Calculated properties

[DFT-r2SCAN] Mg2PtSi2 in P4/mbm: DOS near EF (about ±0.2 eV) = 0.240 states/eV per atom